Calculated properties

We ran DD-r2SCAN on W(i) in 4H-carborundum (global-minimum configuration found for each charge state) (remark: not checked against measurements) and found that its relaxation volume of the defect with charge +2, electron chemical potential at the VBM is 15.7 Å³, its V_rel (q = +2, EF = CBM) is 16.7 Å³, its sensitivity of the defect formation energy to biaxial tensile strain in the (001) plane, charge state +2, electron chemical potential at the VBM is -472 meV/%, its minimum ∂E_form/∂ε over orientations, uniaxial tension along [100] with lateral relaxation, charge state +2, Fermi level at Ev is -194 meV/% and its max. dE_f/dε over orientations (uniaxial stress ∥ [100], tensile ε > 0, q = +2, EF = E_VBM) is -185 meV/%.